Computed values

## anion-initiated MgZnSe2 on Ga3InAs4 under +0% strain
GGA-PBEsol results
abs(ε_barrier): 0.315 %